Calculated properties

Crystal  System  Functional  Remark  Bader charge of the reacting Cu atom at the transition state [e]  Bader charge of the reacting Ru atom at the transition state [e]  Bader charge of the reacting C atom at the transition state [e]
Cu (111), bare  reaction Ru(tmm)(CO)3 → Ru(tmm)(CO)2* + CO* (Ru(tmm)(CO)3 = tricarbonyl(trimethylenemethane)ruthenium) at a full inhibitor layer of methanesulfonic acid (bound by MeSO3H → CH3SO3* + ½ H2; 5.4 per nm²), 1.48 nm² cell  r²SCAN+rVV10  a surface atom is drawn up, over an unknown barrier; an unconfirmed saddle; the inhibitors move aside, over an unknown barrier; the reference layer relaxed to a lower form  0.89  0.81  1.06